DFT results

Within DFT-r2SCAN, Mg-site vanadium in karrooite (Ti2MgO5) (space group Cmcm) (1 of 6 replaced) is found to have a calculated maximum gap around the Fermi energy of 2.269 eV and a calculated highest occupied to lowest unoccupied eigenvalue gap of 0.000 eV. As measured, undoped Ti2MgO5 (Cmcm) has a band gap of 3.6 eV (298 K).

Within HISS, an orthorhombic CuAgCa4N2(110) slab (space group Amm2) (film 5.7 angstroms in thickness) (remark: doubtful: it includes the strain energy of another functional's geometry) is found to have a γ_surf of 1.02 J/m2.

Within DFT-PBEsol, an orthorhombic perovskite CrCaO3(001) slab (film 7.8 angstroms in thickness) (remark: not the ground state) is found to have a net spin moment of 0.40 μB/atom.

a rhombohedral ordered Hg0.5Zn0.5O(11-20) slab (space group R-3m) (film 4.8 angstroms in thickness) was studied in r²SCAN+D4, where its γ_surf equals 0.69 J/m2.

Within DFT-PBEsol, a tetragonal InAgAuPd(100) slab (space group I-4m2) (film 6.2 angstroms in thickness) is found to have a density of states N(E) averaged over approximately EF ± 0.2 eV of 0.397 states/eV per atom.

A neutral Al vacancy (VAl) (site 1 of 2) in tetragonal Al4Ga2P3Sb3 (space group P-4m2) (calculated in a cell of 24 atoms) was studied in DFT-r2SCAN, where its average displacement of first-nearest-neighbor atoms away from the defect site equals -0.220 angstrom and its maximum host-atom displacement equals 0.392 angstrom.

Within HSE06+D3, an atomically thin sheet of monoclinic PtSSe (space group Cm) (2L) is found to have an average nearest-neighbour interatomic distance of 2.416 angstrom, a thickness between the outermost atoms of 7.788 angstrom and an average layer-to-layer distance of 5.197 angstrom.

Ti4Tl3InSn4 (space group Cm) was studied in PET-OMat-S (machine-learned potential), where its volume equals 22.1 A^3/atom.

Na-site Pb (Pb_{Na}) in monoclinic VNaO2F2 (space group P21) (1 of 4 replaced) was studied in DD-RSH-CAM, where its total magnetization of the cell equals 1 μB and its maximum atom-resolved spin moment equals 0.497 μB.

In-site Mg (MgIn) (next to 1 As and 3 Sb) in triclinic Ga2In3AsSb4 (space group P1) (1 of 9 replaced) was studied in DFT-PBEsol (remark: doubtful), where its substitution energy equals -0.07 eV.

Within DFT-r2SCAN, a neutral Pd-on-Rh antisite defect (PdRh) (next to 2 Pd and 10 Rh) in tetragonal PdRh8 (space group I4/mmm) (calculated in a cell of 27 atoms) is found to have a density of states N(E) averaged over approximately EF ± 0.4 eV of 1.468 states/eV per atom.

Pb substituting for Ag (next to 8 Ag and 4 Ga) in Ag6GaSn (space group P4/mmm) (1 in 24) was studied in BEEF-vdW (remark: doubtful: it includes the strain energy of another functional's geometry), where its substitution energy equals 0.50 eV.

Within DFT (LDA), In-site Cd (CdIn) in cubic GaInAgLa (space group F-43m) (25% Cd doping) (remark: doubtful) is found to have a total magnetization of the cell of 0.001 μB and a maximum atom-resolved spin moment of 0.000 μB.

A neutral Sc-on-Pt antisite defect (ScPt) (site 2 of 2) in tetragonal ZnPt2Sc (space group I-4m2) (36-atom cell, chemical potentials of the pure elements) was studied in DFT-HSE06 (remark: doubtful: it includes the strain energy of another functional's geometry), where its formation enthalpy equals 0.87 eV.

Within B3PW91, triclinic ordered SiTe0.25S1.75 (space group P1) is found to have a calculated band gap Eg of 3.47 eV.

Within optB88-vdW, TlCuF3 (space group I4/mcm) is found to have a density of states N(E) averaged over approximately EF ± 0.4 eV of 0.269 states/eV per atom.

A neutral S vacancy (VS) (next to 3 Mo) in trigonal MoZrS2Te2 (space group P3m1) (calculated in a cell of 24 atoms) was studied in r²SCAN+rVV10, where its average displacement of first-nearest-neighbor atoms away from the defect site equals 0.051 angstrom and its maximum host-atom displacement equals 0.229 angstrom.

Within MACE-MPA-0 (machine-learned potential), a neutral La-on-Zn antisite defect (LaZn) (site 1 of 3) in tetragonal InZn4Ag3La2 (space group P-4m2) (30-atom cell, chemical potentials of the pure elements) is found to have a formation enthalpy of 0.90 eV.

Within DFT-HSE06, a trigonal Y2SSeH2(11-20) slab (space group P-3m1) (film 3.8 angstroms in thickness) is found to have a calculated band gap Eg of 2.33 eV.

Within r²SCAN+rVV10, tetragonal CaMgTe2Mo2O12 (space group P-4) is found to have a calculated band gap Eg of 3.34 eV.

Within DFT-PBEsol, a monoclinic TiSiNbGe3(100) slab (space group C2) (film 4.3 angstroms in thickness) is found to have a density of states N(E) averaged over approximately EF ± 0.2 eV of 0.418 states/eV per atom.

In-site Al (AlIn) in rhombohedral FeInB2O6 (space group R-3) (1 of 4 replaced) was studied in DFT-PBEsol (remark: not the ground state), where its substitution energy equals -2.87 eV.

A neutral Pd-on-Ag antisite in PdAg3 (space group P63/mmc) (24-atom cell) was studied in DFT-PBEsol (remark: doubtful), where its density of states N(E) averaged over approximately EF ± 0.4 eV equals 0.332 states/eV per atom.

a tetragonal Pt2Rh(001) slab (space group I41/amd) (film 17.4 angstroms in thickness) was studied in DFT (LDA), where its work function Φ equals 5.78 eV.